DFT results

According to DD-r²SCAN, a vacancy of O next to a vacancy of O in InGaZnO4 (P2/m) (with its cations ordered, on the O site with 2 Ga + 2 Zn neighbours at a mean 1.99 Å and the O site with 2 Ga + 2 Zn neighbours at a mean 1.99 Å, net spin 1 μB at charge +1 and 0 μB at charge 0, in a metastable form at charge +1) (remark: one charge is never the lowest (negative U)) has a (0/+) charge transition level above the VBM of 2.97 eV and a (0/+) charge transition level below the CBM of 1.11 eV.
At the hybrid DFT (HSE06) level, C on Al's site in alpha-AlF3 (R-3c) (remark: the host's gap may be too narrow; this method missed its lab check) shows a (2-/-) charge transition level above the VBM of 8.14 eV, a (2-/-) charge transition level below the CBM of 2.39 eV, a (3-/2-) charge transition level above the VBM of 9.03 eV and a (3-/2-) charge transition level below the CBM of 1.50 eV.
At the DD-RSH-CAM + a hydrogenic model with r²SCAN's band mass level, Ag_i in 4H-silicon carbide (remark: a lower state may be missing; less sure for a partly filled d or f shell; this method missed its lab check) shows a (0/+) charge transition level above the VBM of 3.29 eV and a (0/+) charge transition level below the CBM of 0.05 eV.
At the DD-r²SCAN level, interstitial Rh in diamond cubic Si (Fd-3m) (net spin 2 μB at charge +1 and 1 μB at charge 0) shows a (0/+) charge transition level above the VBM of 0.18 eV and a (0/+) charge transition level below the CBM of 0.97 eV.
At the DFT (r2SCAN) level, Bi_Hf in m-hafnium dioxide (total spin moment of 1 μB in the 0 charge state and 0 μB in the -1 charge state) (remark: one charge is never the lowest (negative U); this method missed its lab check) shows a (-/0) charge transition level above the VBM of 1.32 eV and a (-/0) charge transition level below the CBM of 3.27 eV.
At the hybrid DFT (HSE06) level, Sr_Si in ordered Ge0.25Si0.75 (P-4m2) (ordered alloy, host site 2g (neighbors: 2 × Si, 2 × Ge, ⟨d⟩ = 2.38 Å)) (remark: a charge may not be stable; this method missed its lab check) shows a (-/0) charge transition level above the VBM of 0.63 eV, a (-/0) charge transition level below the CBM of 0.29 eV, a (2-/-) charge transition level above the VBM of 0.86 eV and a (2-/-) charge transition level below the CBM of 0.07 eV.
According to DD-RSH-CAM, Mo on In's site in zinc-blende InP (F-43m) (remark: less sure for a partly filled d or f shell) has a (0/+) charge transition level above the VBM of 1.01 eV and a (0/+) charge transition level below the CBM of 0.44 eV.
According to DD-r²SCAN, Co_C in cubic diamond (carbon) (charge-state-specific ground-state geometry) has a (-/0) charge transition level above the VBM of 3.42 eV, a pressure dependence of the (0/-1) level above EV, d(ET − EV)/dP of 6 meV/GPa and a shift per unit pressure of the (0/-1) trap depth measured from the conduction band edge, EC − ET of 0 meV/GPa.
According to dielectric-dependent range-separated hybrid r²SCAN, beryllium atom replacing indium in a free-standing InSe monolayer (remark: such values missed their lab check) has a (0/+) charge transition level above the VBM of 1.33 eV, a (0/+) charge transition level below the CBM of 1.85 eV, a (+1/0) charge transition level relative to the vacuum level of -5.62 eV, a (-/0) charge transition level above the VBM of 1.68 eV, a (-/0) charge transition level below the CBM of 1.50 eV and a (0/-1) charge transition level relative to the vacuum level of -5.26 eV.
At the hybrid DFT (HSE06) level, Zn_W in 2H-tungsten diselenide shows a (-/0) charge transition level above the VBM of 0.33 eV, a (-/0) charge transition level below the CBM of 1.18 eV, a (2-/-) charge transition level above the VBM of 1.15 eV and a (2-/-) charge transition level below the CBM of 0.36 eV.
According to hybrid DFT (HSE06), a nearest-neighbor H_i–Li_Ga pair in β-gallia (C2/m) (charge-state-specific ground-state geometry) (remark: not checked against measurements) has a (-/0) charge transition level above the VBM of 1.34 eV, a pressure dependence of the (0/-1) level above EV, d(ET − EV)/dP of -7 meV/GPa and a shift per unit pressure of the (0/-1) trap depth measured from the conduction band edge, EC − ET of 53 meV/GPa.
According to hybrid DFT (HSE06), In_Nb in ferroelectric LN (R3c) (remark: a charge may not be stable; the host's gap is unsure) has a (2+/3+) charge transition level above the VBM of 1.14 eV, a (2+/3+) charge transition level below the CBM of 4.09 eV, a (+/2+) charge transition level above the VBM of 1.30 eV and a (+/2+) charge transition level below the CBM of 3.93 eV.
According to r²SCAN with HSE06 band edges, Ta on B's site in BN (F-43m) (remark: spin-orbit coupling matters here, and is left out; less sure for a partly filled d or f shell; the host's gap may be too narrow) has a (+/2+) charge transition level above the VBM of 2.67 eV, a (+/2+) charge transition level below the CBM of 3.12 eV, a (0/+) charge transition level above the VBM of 4.06 eV and a (0/+) charge transition level below the CBM of 1.73 eV.
According to rev-vdW-DF2, free-standing 1T-PtSe2 ML with OH in place of one Se atom (remark: its spin or shape changed in this method; such values missed their lab check) has a (0/+) charge transition level above the VBM of 0.60 eV, a (0/+) charge transition level below the CBM of 0.71 eV, a (+1/0) charge transition level relative to the vacuum level of -5.26 eV, a (-/0) charge transition level above the VBM of 1.22 eV, a (-/0) charge transition level below the CBM of 0.08 eV and a (0/-1) charge transition level relative to the vacuum level of -4.64 eV.
At the r²SCAN with HSE06 band edges level, Ti_i in ZrO2 (zirconium oxide) (P42/nmc) (remark: a lower state may be missing; less sure for a partly filled d or f shell; a charge may not be stable; the host's gap may be too narrow) shows a (+/2+) charge transition level above the VBM of 4.04 eV, a (+/2+) charge transition level below the CBM of 1.67 eV, a (0/+) charge transition level above the VBM of 4.22 eV and a (0/+) charge transition level below the CBM of 1.49 eV.
According to DD-RSH-CAM, Cu_Al in YAl3N4 (Cm) (alloy with ordered site occupancy, 2a crystallographic site with 4 adjacent nitrogen atoms, 1.96 Å away on average) (remark: less sure for a partly filled d or f shell; this method missed its lab check) has a (-/3+) charge transition level above the VBM of 1.13 eV, a (-/3+) charge transition level below the CBM of 3.14 eV, a (2-/-) charge transition level above the VBM of 3.41 eV and a (2-/-) charge transition level below the CBM of 0.86 eV.
At the hybrid DFT (HSE06) level, Pb substituting for S in free-standing monolayer 2H-WS2 (remark: such values missed their lab check) shows a (+/2+) charge transition level above the VBM of -0.51 eV, a (+/2+) charge transition level below the CBM of 2.87 eV, a (+2/+1) charge transition level relative to the vacuum level of -6.62 eV, a (0/+) charge transition level above the VBM of 0.48 eV, a (0/+) charge transition level below the CBM of 1.88 eV and a (+1/0) charge transition level relative to the vacuum level of -5.63 eV.
At the DFT (r2SCAN) level, Rh_In in bixbyite indium sesquioxide (Ia-3) (charge-state-specific ground-state geometry) (remark: not checked against measurements) shows a (0/+) charge transition level above the VBM of 0.96 eV, a pressure dependence of the (+1/0) level above EV, d(ET − EV)/dP of -1 meV/GPa and a shift per unit pressure of the (+1/0) trap depth measured from the conduction band edge, EC − ET of 35 meV/GPa.
At the G0W0@r²SCAN + r²SCAN+rVV10 relaxation energies level, Si_i in zinc-blende ZnTe (remark: a lower state may be missing; spin-orbit coupling matters here, and is left out; a charge may not be stable; not converged with the cell's size; not checked against measurements) shows a (-/0) charge transition level above the VBM of 1.97 eV and a (2-/-) charge transition level above the VBM of 2.06 eV.
At the DD-RSH-CAM level, interstitial Mo in wurtzite InN (P63mc) (remark: an unsure finite-size correction; a lower state may be missing; the guest may have taken a host atom's site; less sure for a partly filled d or f shell; a charge may not be stable; this method missed its lab check) shows a (5+/6+) charge transition level above the VBM of 0.16 eV and a (5+/6+) charge transition level below the CBM of 0.52 eV.
According to DD-r²SCAN, a nearest-neighbor V_O–Sn_Si pair in low quartz (silicon dioxide) (total spin moment of 0 μB in the 0 charge state and 1 μB in the -1 charge state) has a (-/0) charge transition level above the VBM of 8.24 eV and a (-/0) charge transition level below the CBM of 2.34 eV.
At the G0W0@r²SCAN + r²SCAN relaxation energies level, Sn_La in rhombohedral lanthanum aluminum oxide (R-3c) (remark: r2SCAN misplaces the host's 4f levels; the host's gap may be too narrow; not converged with the cell's size; not checked against measurements) shows a (-/+) charge transition level above the VBM of 2.30 eV.
At the G0W0@r²SCAN + r²SCAN+rVV10 relaxation energies level, B_i in monoclinic arsenic(III) selenide (remark: a lower state may be missing; not converged with the cell's size; not checked against measurements) shows a (0/+) charge transition level above the VBM of 1.14 eV and a (-/0) charge transition level above the VBM of 1.40 eV.
According to dielectric-dependent range-separated hybrid r²SCAN, Si on an outer site of N in free-standing monolayer WSi2N4 (remark: a shallow level, mostly set by the cell's size; depends on the cell's size; such values missed their lab check) has a (-/0) charge transition level above the VBM of 0.80 eV, a (-/0) charge transition level below the CBM of 2.46 eV and a (0/-1) charge transition level relative to the vacuum level of -4.99 eV.